Computed values

We ran r2SCAN on P trapped at a vacancy of Al in RuAl [Pm-3m] (P next to 8 Ru and 6 Al) and found that its net Bader charge of phosphorus is -0.24 e and its QTAIM atomic basin volume of P is 12.3 Å³.
When a missing Ga atom in GaP (gallium(III) phosphide) (q = -3) is calculated with r2SCAN, the average Bader charge of 4 P atoms 2.1 Å from the defect center is -0.67 e, the average Bader charge of 6 Ga atoms 3.7 Å from the defect center is 0.77 e and the average Bader charge of 6 Ga atoms 3.8 Å from the defect center is 0.77 e.